PET-OMAD-S+D3(BJ) (machine-learned potential) run on Cu2 S1 Se1 Te1 Zr1 (C2/m) finished: volume per atom = 20.6 Å^3/atom
PET-OMat-S (machine-learned potential) run on Ag1 In3 Ir2 Y3 (P-62m) finished: volume per atom = 22.1 Å^3/atom
PET-OMAD-S (machine-learned potential) run on O4 Sn3 (Pbam) finished: volume per atom = 15.5 Å^3/atom
r²SCAN run on Nb2 Sn3 (Cmce) finished: volume per atom = 21.4 Å^3/atom